compound, case, theory, remark, result
"substrate-free Hf0.5Zr0.5O2 film 6 cation layers thick, cut parallel to the (010) plane of the monoclinic P21/c crystal", "alternating Hf/Zr layers, 2 substitution(s) of 2 F for one O per 27 Å² cell on each side", one-shot HSE06 on r²SCAN+rVV10 orbitals and geometries, not checked against measurements, "surface energy (mean of both faces, relative to the crystal and free HF and H2O at 0 K) -1.07 J/m²; energy relative to the bulk monoclinic (P21/c) phase and free HF and H2O at 0 K -297.0 meV per cation; energy change from the bare film (per O replaced by 2 F, taking up HF and giving off H2O, negative if favorable) -2.015 eV; change in ionisation energy from the bare film (from the bulk band edge, mean of both faces) 0.90 eV"
T-phase (P42/nmc) ZrO2 (101) film with 2 layers of metal ions and vacuum on both sides, "indexed in a 3.6 × 3.6 × 5.2 Å basis, double-sided H2O adsorption, 4 per side per 45 Å² cell", HSE06 on r²SCAN+rVV10 geometries, the same calculation in r2SCAN+rVV10 missed its lab check, "surface energy (mean of both faces, relative to the crystal and free H2O at 0 K) -0.21 J/m²; energy change from the bare film (per H2O taken up, negative if favorable) -0.936 eV"